Q: What does r²SCAN give for La2In3Sn3 (space group Pmmm)?
A: The electric field gradient Vzz at La is -1.17 ×10²¹ V/m², the EFG asymmetry parameter η at the La site is 0.87, the unsigned quadrupole coupling constant (QCC) of La is 5.82 MHz and the highest NQR transition frequency for La is 1.15 MHz.

Task: estimate the r²SCAN result for YZr2Ga2 (space group P4/mbm).
Answer: electric field gradient Vzz at Y 6.61 ×10²¹ V/m², EFG asymmetry parameter η at the Y site 0.00, electric field gradient Vzz at Zr 6.81 ×10²¹ V/m², EFG asymmetry parameter η at the Zr site 0.32, unsigned quadrupole coupling constant (QCC) of Zr 29.0 MHz and highest NQR transition frequency for Zr 8.52 MHz

Q: What does r2SCAN+rVV10 give for RbTlCuI3 (space group Cmcm)?
A: The electric field gradient Vzz at Cu is -2.62 ×10²¹ V/m², the EFG asymmetry parameter η at the Cu site is 0.07, the unsigned quadrupole coupling constant (QCC) of Cu is 13.9 MHz and the highest NQR transition frequency for Cu is 6.97 MHz.

Task: estimate the r²SCAN result for SrVSbO6 (space group P-31c).
Answer: electric field gradient Vzz at O 5.13 ×10²¹ V/m², EFG asymmetry parameter η at the O site 0.45, unsigned quadrupole coupling constant (QCC) of O 3.18 MHz and highest NQR transition frequency for O 0.919 MHz

Task: estimate the r2SCAN+rVV10 result for NaPbBiBr6 (space group P-31c).
Answer: electric field gradient Vzz at Bi 1.90 ×10²¹ V/m², EFG asymmetry parameter η at the Bi site 0.00, unsigned quadrupole coupling constant (QCC) of Bi 19.4 MHz, highest NQR transition frequency for Bi 3.23 MHz, electric field gradient Vzz at Br -19.9 ×10²¹ V/m² and EFG asymmetry parameter η at the Br site 0.81

Q: What does r2SCAN+rVV10 give for CdInPSe (space group R3m)?
A: The electric field gradient Vzz at P is -2.19 ×10²¹ V/m², the EFG asymmetry parameter η at the P site is 0.00, the electric field gradient Vzz at Se is 8.43 ×10²¹ V/m² and the EFG asymmetry parameter η at the Se site is 0.00.

Task: estimate the r2SCAN+rVV10 result for C17H13ClFNO3 (space group P-1).
Answer: electric field gradient Vzz at N -8.12 ×10²¹ V/m², EFG asymmetry parameter η at the N site 0.25, unsigned quadrupole coupling constant (QCC) of N 4.02 MHz, highest NQR transition frequency for N 3.26 MHz, electric field gradient Vzz at Cl 36.2 ×10²¹ V/m² and EFG asymmetry parameter η at the Cl site 0.17

Task: estimate the r2SCAN+U result for Sr2CoPtO6 (space group P-1).
Answer: electric field gradient Vzz at Sr -3.04 ×10²¹ V/m², EFG asymmetry parameter η at the Sr site 0.60, unsigned quadrupole coupling constant (QCC) of Sr 22.4 MHz, highest NQR transition frequency for Sr 3.63 MHz, electric field gradient Vzz at Co 14.6 ×10²¹ V/m² and EFG asymmetry parameter η at the Co site 0.08

Q: What does r²SCAN give for Cs3Ca2H7 (space group I4/mmm)?
A: The electric field gradient Vzz at Ca is -0.49 ×10²¹ V/m², the EFG asymmetry parameter η at the Ca site is 0.00, the unsigned quadrupole coupling constant (QCC) of Ca is 0.479 MHz and the highest NQR transition frequency for Ca is 0.103 MHz.

Q: What does r²SCAN give for luzonite-type InGa3P4?
A: The electric field gradient Vzz at In is 0.00 ×10²¹ V/m², the electric field gradient Vzz at Ga is -1.47 ×10²¹ V/m², the EFG asymmetry parameter η at the Ga site is 0.00, the unsigned quadrupole coupling constant (QCC) of Ga is 6.09 MHz, the highest NQR transition frequency for Ga is 3.05 MHz and the electric field gradient Vzz at P is -1.37 ×10²¹ V/m².

Task: estimate the r²SCAN result for Cu2InAlSe2S2 (space group P1).
Answer: electric field gradient Vzz at In -1.71 ×10²¹ V/m², EFG asymmetry parameter η at the In site 0.10, unsigned quadrupole coupling constant (QCC) of In 31.8 MHz, highest NQR transition frequency for In 5.30 MHz, electric field gradient Vzz at Al 0.46 ×10²¹ V/m² and EFG asymmetry parameter η at the Al site 0.70

Q: What does r²SCAN give for SrY2Si3O10 (space group P-1)?
A: The electric field gradient Vzz at Sr is -7.41 ×10²¹ V/m², the EFG asymmetry parameter η at the Sr site is 0.57, the unsigned quadrupole coupling constant (QCC) of Sr is 54.6 MHz and the highest NQR transition frequency for Sr is 8.86 MHz.

Task: estimate the r²SCAN result for BaAg2Al (space group R-3m).
Answer: electric field gradient Vzz at Al 2.09 ×10²¹ V/m², EFG asymmetry parameter η at the Al site 0.00, unsigned quadrupole coupling constant (QCC) of Al 7.42 MHz and highest NQR transition frequency for Al 2.23 MHz

Task: estimate the r²SCAN result for Ba2ZnRhO6 (space group Fm-3m).
Answer: electric field gradient Vzz at Ba 0.64 ×10²¹ V/m², EFG asymmetry parameter η at the Ba site 0.00, unsigned quadrupole coupling constant (QCC) of Ba 3.64 MHz, highest NQR transition frequency for Ba 1.82 MHz, electric field gradient Vzz at Zn -0.058 ×10²¹ V/m² and EFG asymmetry parameter η at the Zn site 0.00

Task: estimate the r2SCAN+rVV10 result for C14H15BrO3 (space group P2_1).
Answer: electric field gradient Vzz at Br 68.5 ×10²¹ V/m², EFG asymmetry parameter η at the Br site 0.02, unsigned quadrupole coupling constant (QCC) of Br 512 MHz and highest NQR transition frequency for Br 256 MHz

Q: What does r²SCAN give for NaIn(SeO4)2 (space group C2/m)?
A: The electric field gradient Vzz at Na is -0.95 ×10²¹ V/m², the EFG asymmetry parameter η at the Na site is 0.56, the unsigned quadrupole coupling constant (QCC) of Na is 2.40 MHz, the highest NQR transition frequency for Na is 1.26 MHz, the electric field gradient Vzz at In is -2.61 ×10²¹ V/m² and the EFG asymmetry parameter η at the In site is 0.05.

Task: estimate the r²SCAN result for Sc4Ni2Pd (space group R-3m).
Answer: electric field gradient Vzz at Ni 0.45 ×10²¹ V/m², EFG asymmetry parameter η at the Ni site 0.00, unsigned quadrupole coupling constant (QCC) of Ni 1.78 MHz, highest NQR transition frequency for Ni 0.890 MHz, electric field gradient Vzz at Pd -0.39 ×10²¹ V/m² and EFG asymmetry parameter η at the Pd site 0.00

Q: What does r²SCAN give for BaMgRu2O8 (space group P-3)?
A: The electric field gradient Vzz at Ba is -10.8 ×10²¹ V/m², the EFG asymmetry parameter η at the Ba site is 0.00, the unsigned quadrupole coupling constant (QCC) of Ba is 61.9 MHz, the highest NQR transition frequency for Ba is 31.0 MHz, the electric field gradient Vzz at Mg is -0.50 ×10²¹ V/m² and the EFG asymmetry parameter η at the Mg site is 0.00.

Task: estimate the r²SCAN result for LaPt2As2 (space group P4/nmm).
Answer: electric field gradient Vzz at La -3.02 ×10²¹ V/m², EFG asymmetry parameter η at the La site 0.00, unsigned quadrupole coupling constant (QCC) of La 15.0 MHz and highest NQR transition frequency for La 3.22 MHz

Task: estimate the r²SCAN result for PrCoSb2 (space group P4/nmm).
Answer: electric field gradient Vzz at Co 2.09 ×10²¹ V/m², EFG asymmetry parameter η at the Co site 0.96, unsigned quadrupole coupling constant (QCC) of Co 21.3 MHz and highest NQR transition frequency for Co 4.10 MHz

Q: What does r²SCAN give for BaB2Se4 (space group I4/m)?
A: The electric field gradient Vzz at Ba is 13.5 ×10²¹ V/m², the EFG asymmetry parameter η at the Ba site is 0.00, the unsigned quadrupole coupling constant (QCC) of Ba is 76.9 MHz, the highest NQR transition frequency for Ba is 38.4 MHz, the electric field gradient Vzz at B is 0.00 ×10²¹ V/m² and the electric field gradient Vzz at Se is -26.0 ×10²¹ V/m².

Q: What does r2SCAN+rVV10 give for ZnInAsTe (space group R3m)?
A: The electric field gradient Vzz at Zn is -3.15 ×10²¹ V/m², the EFG asymmetry parameter η at the Zn site is 0.00, the unsigned quadrupole coupling constant (QCC) of Zn is 9.28 MHz, the highest NQR transition frequency for Zn is 2.78 MHz, the electric field gradient Vzz at In is 9.05 ×10²¹ V/m² and the EFG asymmetry parameter η at the In site is 0.00.

Task: estimate the r²SCAN result for TiNF (space group P4/nmm).
Answer: electric field gradient Vzz at Ti 3.03 ×10²¹ V/m², EFG asymmetry parameter η at the Ti site 0.00, unsigned quadrupole coupling constant (QCC) of Ti 18.1 MHz, highest NQR transition frequency for Ti 3.88 MHz, electric field gradient Vzz at N -1.70 ×10²¹ V/m² and EFG asymmetry parameter η at the N site 0.00

Task: estimate the r2SCAN+rVV10 result for C30H24CoN8O10 (space group P-1).
Answer: electric field gradient Vzz at Co -2.24 ×10²¹ V/m², EFG asymmetry parameter η at the Co site 0.40, unsigned quadrupole coupling constant (QCC) of Co 22.7 MHz and highest NQR transition frequency for Co 4.79 MHz

Task: estimate the r2SCAN+rVV10 result for Cs2Pr2ZrSe6 (space group C2/m).
Answer: electric field gradient Vzz at Cs -10.6 ×10²¹ V/m², EFG asymmetry parameter η at the Cs site 0.21, unsigned quadrupole coupling constant (QCC) of Cs 0.876 MHz, highest NQR transition frequency for Cs 0.187 MHz, electric field gradient Vzz at Zr -0.88 ×10²¹ V/m² and EFG asymmetry parameter η at the Zr site 0.88

Q: What does r²SCAN give for C14 Nb2Ni3Si?
A: The electric field gradient Vzz at Nb is -0.53 ×10²¹ V/m², the EFG asymmetry parameter η at the Nb site is 0.00, the unsigned quadrupole coupling constant (QCC) of Nb is 4.07 MHz, the highest NQR transition frequency for Nb is 0.679 MHz, the electric field gradient Vzz at Ni is -0.91 ×10²¹ V/m² and the EFG asymmetry parameter η at the Ni site is 0.40.

Task: estimate the r²SCAN result for La2InAlO6 (space group P21/c).
Answer: electric field gradient Vzz at La -12.3 ×10²¹ V/m², EFG asymmetry parameter η at the La site 0.24, unsigned quadrupole coupling constant (QCC) of La 61.3 MHz, highest NQR transition frequency for La 13.1 MHz, electric field gradient Vzz at In 1.18 ×10²¹ V/m² and EFG asymmetry parameter η at the In site 0.74

Q: What does r²SCAN give for Ca2Rh2B (space group C2/c)?
A: The electric field gradient Vzz at B is 1.04 ×10²¹ V/m², the EFG asymmetry parameter η at the B site is 0.80, the unsigned quadrupole coupling constant (QCC) of B is 1.02 MHz and the highest NQR transition frequency for B is 0.560 MHz.

Task: estimate the r²SCAN result for Mo4Cr (space group I4/m).
Answer: electric field gradient Vzz at Mo 1.26 ×10²¹ V/m², EFG asymmetry parameter η at the Mo site 0.21, unsigned quadrupole coupling constant (QCC) of Mo 0.671 MHz, highest NQR transition frequency for Mo 0.199 MHz, electric field gradient Vzz at Cr 1.53 ×10²¹ V/m² and EFG asymmetry parameter η at the Cr site 0.00

Task: estimate the r2SCAN+rVV10 result for Na4La3NpTe8 (space group R-3m).
Answer: electric field gradient Vzz at La 1.57 ×10²¹ V/m², EFG asymmetry parameter η at the La site 0.22, unsigned quadrupole coupling constant (QCC) of La 7.80 MHz and highest NQR transition frequency for La 1.66 MHz

Task: estimate the r²SCAN result for RbLiPbF6 (space group P-31c).
Answer: electric field gradient Vzz at Rb -3.95 ×10²¹ V/m², EFG asymmetry parameter η at the Rb site 0.00, unsigned quadrupole coupling constant (QCC) of Rb 12.8 MHz, highest NQR transition frequency for Rb 6.38 MHz, electric field gradient Vzz at Li -0.048 ×10²¹ V/m² and EFG asymmetry parameter η at the Li site 0.00

Q: What does r²SCAN give for Ba5V2O4S8 (space group Cmce)?
A: The electric field gradient Vzz at V is 2.64 ×10²¹ V/m², the EFG asymmetry parameter η at the V site is 0.28, the unsigned quadrupole coupling constant (QCC) of V is 3.32 MHz and the highest NQR transition frequency for V is 0.705 MHz.